Formula & System & Theory & Remark & Wave number (harmonic) [1/cm] \\
\hline
clean, 2×1-reconstructed (001) face of silicon & band of the wag of AsH2 bonded to Si (one mode per cell) at the reacting site after the step AsH3(g) → AsH2* + H* (at neighbouring atoms of two dimers in one row (bare Si and bare Ge)), 2.4 nm² cell & PBEsol & the product may have lower forms & 559 \\
(101)-oriented alpha-cristobalite SiO2 with 4.9 Q3 Si-OH surface sites per nm² & band of the Hf-O stretch of OH bonded to Hf (mixed with the bend of OH bonded to Hf; the 2nd highest in wavenumber of 3 such; one mode per cell) at the reacting site before the step Hf-O-H* + ZrCl4 → Hf-O-ZrCl3* + HCl (earlier: HfCl4 binds at O-H and loses Cl as HCl, then H2O replaces the grafted group's Cl with OH, releasing HCl (three times)), 1.6 nm² cell & PBEsol & such values missed their lab check in r2SCAN+rVV10; less sure, as it couples to atoms that were held & 618 \\